{"formula": "amorphous In-Ga-Zn oxide (In:Ga:Zn = 10:1:1)", "case": "defect-free", "xc": "r²SCAN", "remark": "such values missed their lab check; a learned potential made the glass", "maximum mean magnitude of the ⁶⁷Zn nuclear quadrupole coupling constant C_Q over 7 quenched samples [MHz]": 27.4, "1σ inter-sample scatter of the mean ⁶⁷Zn NQCC magnitude, C_Q, over 7 quenched models [MHz]": 4.1, "average magnitude of the ⁷¹Ga quadrupole coupling constant C_Q, mean of 7 quenched samples [MHz]": 14.7, "mean size of the quadrupole coupling C_Q of ⁷¹Ga, lowest of 7 quenched samples [MHz]": 11.9, "gallium-71 mean absolute C_Q (max of 7 quenched samples) [MHz]": 17.0, "1σ scatter of the mean quadrupole coupling constant magnitude C_Q of ⁷¹Ga over 7 quenched samples [MHz]": 2.0}
{"formula": "a-In-Zn-O (cation ratio In:Zn = 1:5)", "case": "60 Zn atoms, non-defective cell, melt-quench realization 3", "xc": "r²SCAN", "remark": "such values missed their lab check; a learned potential made the glass", "⁶⁷Zn C_Q magnitude averaged over all sites [MHz]": 20.4, "mean zinc-67 quadrupolar coupling magnitude C_Q for the 53 atoms with 4 oxygen nearest neighbours [MHz]": 19.7, "mean zinc-67 quadrupolar coupling magnitude C_Q for the 6 atoms with 5 oxygen nearest neighbours [MHz]": 20.6}
{"formula": "a-Ga-Zn-O (cation ratio Ga:Zn = 1:1)", "case": "36 Zn atoms, non-defective cell, melt-quench realization 7", "xc": "HSE06 on r2SCAN geometries", "remark": "such values missed their lab check; a learned potential made the glass", "⁶⁷Zn C_Q magnitude averaged over all sites [MHz]": 22.6, "mean zinc-67 quadrupolar coupling magnitude C_Q for the 30 atoms with 4 oxygen nearest neighbours [MHz]": 23.6, "mean zinc-67 quadrupolar coupling magnitude C_Q for the 6 atoms with 5 oxygen nearest neighbours [MHz]": 18.0}
{"formula": "amorphous phase of In-Ga-Zn-O with 3:1:1 cation stoichiometry", "case": "no defects introduced", "xc": "HSE06 on r2SCAN geometries", "remark": "such values missed their lab check; a learned potential made the glass", "maximum mean magnitude of the ⁶⁷Zn nuclear quadrupole coupling constant C_Q over 8 quenched samples [MHz]": 25.8, "1σ inter-sample scatter of the mean ⁶⁷Zn NQCC magnitude, C_Q, over 8 quenched models [MHz]": 2.1, "average magnitude of the ⁷¹Ga quadrupole coupling constant C_Q, mean of 8 quenched samples [MHz]": 17.5, "mean size of the quadrupole coupling C_Q of ⁷¹Ga, lowest of 8 quenched samples [MHz]": 16.0, "gallium-71 mean absolute C_Q (max of 8 quenched samples) [MHz]": 20.7, "1σ scatter of the mean quadrupole coupling constant magnitude C_Q of ⁷¹Ga over 8 quenched samples [MHz]": 1.6}